First-principles data

Task: estimate the r2SCAN+U result for LiVH2P2O8 in P21212, #18.
Answer: magnetic moment 0.14 μB/atom

Q: What does r2SCAN+U give for NiBiTeO6 in P-31c, #163?
A: The resistivity–mean free path product along the worst axis is 99.7 ×10⁻¹⁶ Ω m² and the transport spin polarisation is 100 %.

Q: What does DFT-r2SCAN give for Sc3P in Pnma, #62?
A: The second-order elastic constant C11 is 151 GPa, the second-order elastic constant C12 is 60.2 GPa, the second-order elastic constant C13 is 60.3 GPa, the second-order elastic constant C22 is 147 GPa, the second-order elastic constant C23 is 31.9 GPa and the second-order elastic constant C33 is 113 GPa.

Task: estimate the DFT-r2SCAN result for Ag5TeO4 in C2/m, #12.
Answer: C_abs/V of a small sphere in water (400–700 nm) 24 μm²/μm³ and C_abs/V of a small sphere in water (700–1350 nm) 13 μm²/μm³

Q: What does r2SCAN+rVV10 give for Ba2Ca2Sb2S in I4/mmm?
A: The band gap pressure coefficient is -48.3 meV/GPa, the theoretical V(dE_g/dV) is 1.88 eV, the theoretical hydrostatic deformation potential of the lowest direct gap (dE/d ln V) is 1.88 eV and the B is 38.9 GPa.

Task: estimate the DFT-r2SCAN result for In2Mg3Ca in C2/m, #12.
Answer: L* value 87, CIELAB red-green coordinate a* -1, b* 0.00 and chroma C* 1

Q: What does r2SCAN+rVV10 give for PaY2Tl3S6 in C2/m, #12?
A: The size of the spin moment per protactinium atom with spin-orbit interaction included is 0.85 μB and the net spin magnetic moment including spin–orbit interaction is 1.54 μB per formula unit.

Q: What does DFT-r2SCAN give for Sc4CPS2 in P2/m (remark: metallic, and in good metals electrons carry most of the heat)?
A: The Pugh's ductility index (B/G) is 1.37, the longitudinal sound velocity is 7.98 km s⁻¹, the transverse wave speed c_T is 4.85 km s⁻¹, the mean acoustic wave velocity is 5.36 km s⁻¹, the Debye temperature is 623 K and the minimum lattice thermal conductivity is 1.5 W/m·K.